Calculated properties

Crystal  System  Method  Remark  Result
the reaction SiH2Cl2* → SiH2Cl* + Cl* on Si-terminated NiSi2(111) precovered with 8.7 Cl per nm²  1.15 nm² cell  harmonic transition-state theory on r2SCAN+rVV10//rev-vdW-DF2  the same calculation in rev-vdW-DF2 missed its lab check on clean surfaces' barriers; the surface itself rearranges; the layer rearranges into a higher form than its reference, and a lower one may exist; the barrier may be too high, as the path starts above the reactants' lowest state  log10 of the reverse rate constant in s⁻¹ at 300 °C, per site at unit coverages -0.6
splitting of surface-bound SiH4 into adsorbed SiH3 and one hydrogen adatom on the silicon-terminated (112) face of tetragonal MoSi2 precovered with 6.5 bromine atoms per square nanometer  1.24 nm² surface supercell  harmonic transition-state theory on rev-vdW-DF2  this method missed its lab check on clean surfaces' barriers; the surface itself rearranges; the layer rearranges into a higher form than its reference, and a lower one may exist; the layer has a lower arrangement that the search missed  log10 of the reverse rate constant in s⁻¹ at 300 °C, per site at unit coverages 7.1
dissociation of adsorbed N2O into adsorbed NO and N on PF3-precovered Ir(111) (2.9 PF3 per nm²)  1.03 nm² surface supercell  harmonic transition-state theory on RPBE//rev-vdW-DF2  the barrier may be too high, as the path starts above the reactants' lowest state; the saddle has no imaginary mode on a rigid slab; an earlier saddle may be higher  log10 of the reverse rate constant in s⁻¹ at 300 °C, per site at unit coverages -0.9; log10 of the reactive sticking coefficient at 300 °C, neglecting site blocking by the layer -10.5
the reaction Co(CH2CHCH2)(CO)3* → Co(CH2CHCH)(CO)3* + H* on Co(0001)  -  harmonic transition-state theory on rev-vdW-DF2  this method missed its lab check on barriers; it probably has a faster way to split  log10 of the reverse rate constant in s⁻¹ at 300 °C, per site at unit coverages 5.2; log10 of the reactive sticking coefficient at 300 °C 0.0